First-principles data

zinc-blende AlAs in F-43m, (110) surface, 8.0 Å film
functional: r2SCAN+D3(BJ)
surface energy per unit area: 0.99 J/m^2

Sn3SiS8 in C2/m, monoclinic, two-dimensional (2D) nanosheet, 2 layers
functional: HSE06@PBE
computed Eg: 1.99 eV

RuPdGeSi in P21, (100) surface, 9.6 Å film
functional: r²SCAN
surface energy per unit area: 1.38 J/m^2

Si3Ge2Sn in P3m1, (11-20) surface, 6.0 Å film, hydrogen-capped
functional: GGA-PBEsol
EA: 3.30 eV

fluorite-type CoSi2(111) in Fm-3m, cubic, 9.2 Å film
functional: DFT-LDA
remark: doubtful: it includes the strain energy of another functional's geometry
surface energy per unit area: 1.92 J/m^2

rock-salt MnO(001), 8.7 Å film
functional: GGA-PBEsol
remark: not the ground state
surface energy per unit area: 0.62 J/m^2

CuPt-ordered InGaP2 in R3m, neutral P vacancy (next to 1 Ga and 3 In), 28-atom cell
functional: GGA-PBEsol
mean outward NN displacement Δr around the defect: -0.228 Å
maximum displacement of a host atom from its unrelaxed position: 0.457 Å

ilmenite-type MgSnO3 in R-3, rhombohedral
functional: MACE-MPA-0+D3(BJ) (machine-learned potential)
volume per atom: 11.4 Å^3/atom